When MoRuB (space group Pnma) is calculated with DFT-r2SCAN, the unscreened Drude plasma frequency ħω_p is 3.49 eV, the minimum Drude plasma frequency over polarization directions is 2.12 eV, the total solar absorptance of an opaque surface is 41 %, the light transmittance τv of a 10 nm layer is 11 %, the hyperbolic bandwidth is 0.00 eV and the average interband contribution to Im(ε) in the 800–2500 nm range is 36.

We ran DFT-r2SCAN on HfZr₂InB (space group P4/mmm) and found that its unscreened Drude plasma frequency ħω_p is 3.49 eV, its lowest plasmon energy ħω_pl is 0.71 eV, its energy width of the transparent range above the plasmon is 0.03 eV, its total solar absorptance of an opaque surface is 52 %, its light transmittance τv of a 10 nm layer is 20 % and its hyperbolic bandwidth is 0.00 eV.